1. layered hexagonal Al₀.₆₇Sc₀.₃₃N doped with 16.7 cat% Ga, held flat, epitaxially strained to the (0001) plane of the wurtzite phase at -2% biaxial strain, single Al₂₄Sc₁₆Ga₈N₄₈ SQS: r2SCAN meta-GGA (remark: not checked against measurements) energy difference from the wurtzite film, E − E_film(wurtzite) 418.1 meV per formula unit
2. cluster of 3 Au atoms on a WS₂ monolayer, most stable cluster geometry obtained, surface reaction not included: rev-vdW-DF2 (remark: the same calculation in r2SCAN+rVV10 missed its lab check) Eb/n relative to isolated adatoms (positive = attractive) 1.00 eV, single-atom removal energy, referenced to an isolated adatom on the surface 1.00 eV, energy per atom relative to the bulk metal 1.55 eV, Eb = (E_slab + n E_atom − E_cluster/slab)/n 1.82 eV
3. clean (0001) facet of Ru, bis(cyclopentadienyl)ruthenium adsorbed on a full inhibitor layer of butanal (bound by butanal → C4H7O* + ½ H2; 3.8 per nm²), less one molecule per cell,, 1.57 nm² surface unit cell: transition-state theory on optB88-vdW//r2SCAN+rVV10 (remark: not checked against measurements; with estimated vibrations) Arrhenius E_des for intact molecular desorption at 250 °C 0.91 eV, log10 k_des (k_des in s⁻¹) for desorption of the intact molecule at 150 °C 5.4, log10 k_des (k_des in s⁻¹) for desorption of the intact molecule at 250 °C 7.5, log10 k_des (k_des in s⁻¹) for desorption of the intact molecule at 350 °C 8.9
4. adsorbed C₂H₅ on Si/Ti-terminated Ti₅Si₃(0001): rev-vdW-DF2 (remark: this method missed its lab check; the program warned about an electronic state) formation energy (reference species: CH₄(g), H₂(g)) -0.22 eV
5. amorphous SiO₂ containing one OH for every six silicon atoms (simulated as Si₃₆O₇₅H₆), reaction Si-O + H2O → Si-OH + H-O of one molecule with one Si-O bond, scissile bond of 1.62 Å chosen to give a low-energy product, attacked Si center 4-fold coordinated by O, departing O 2-fold by Si with a bond angle of 152°: rev-vdW-DF2 on r2SCAN+rVV10 geometries (remark: the same calculation in r2SCAN+rVV10 missed its lab check on reaction energies; the glass is a bond-switching model) reaction energy ΔE referenced to the isolated molecule and the bare glass, negative if favorable -0.77 eV
6. adsorbate-free TiN(100) paired with non-crystalline SiO₂ bearing 4.1 OH per square nanometre, initial uptake of tricarbonyl(trimethylenemethane)ruthenium after the inhibitor butylphosphonic acid (100 Pa; a layer with a one-molecule gap in each cell wherever it stays), at 10 Pa precursor: transition-state theory on rev-vdW-DF2//r2SCAN+rVV10 (no better than guessing on published processes) (remark: this method missed its lab check on sticking probabilities; first steps on ideal surfaces, not a film's selectivity; one patch of a glass that a learned potential made; the reference surface relaxed to a lower form; the slab has a lower form; this approach missed its lab check on selectivity; uptake on SiO2 may be too high; uptake on TiN(100) may be too low) log₁₀ of the uptake-rate ratio of TiN(100) to SiO₂ at 150 °C -32.3, log₁₀ of the uptake-rate ratio of TiN(100) to SiO₂ at 250 °C -26.3, log₁₀ of the uptake-rate ratio of TiN(100) to SiO₂ at 350 °C -22.2
7. amorphous In-Ga oxide (In:Ga = 1:5), Ga atom (bonded to 5 O; 2.61 Å from the defect) at an O vacancy holding two H (charge +2; as one H on metal and a hydroxyl; the missing O was bonded to 3 Ga; nearest metals Ga at 2.0 Å, Ga at 2.2 Å, Ga at 2.6 Å, Ga at 3.2 Å and Ga at 3.4 Å): r2SCAN meta-GGA (remark: such values missed their lab check; a learned potential made the glass) ⁷¹Ga QCC (C_Q) 20.8 MHz, electric field gradient asymmetry parameter 0.64
8. hydrogen interstitial defect in amorphous In-Ga-Zn oxide of metal composition In:Ga:Zn = 2:1:1, defect charge -1, H lying 2.43 Å from the closest O and bound to Zn at 1.72 and 1.81 Å and to In at 2.07 Å: r2SCAN meta-GGA (remark: a learned potential made the glass; this method's wavenumbers just missed their lab check) top harmonic frequency among the H vibrations 1320 cm^-1, net Bader charge of H -0.46 e
9. dissociative ionization of gaseous CClBr₃ into CClBr₂ + Br⁺ + 2 e⁻ by electron impact: PBE0-D3(BJ)//ωB97X-D3(BJ) Eth (thermochemical, 0 K) 13.90 eV
10. gas-phase dissociation GaH2(NMe3) → GaH(NMe3) + H: PBE0-D3(BJ)//ωB97X-D3(BJ) (remark: not checked against measurements) BDE(0 K) 1.97 eV
11. atomic Ni adsorbed on Ni(111): rev-vdW-DF2 (remark: this method missed its lab check) formation energy relative to Ni(s) 1.17 eV
12. TiN (Fm-3m), interstitial I, most stable site, I takes a site of N and pushes that atom out, I next to 6 Ti and 13 N, host N displaced off the lattice sites, I taken from HI with release of H2: r2SCAN meta-GGA (remark: not checked against measurements; the small cell strains the interstitial, raising its energy) solution energy without ZPE correction 15.08 eV, zero-point-corrected energy of solution ΔE_sol 15.11 eV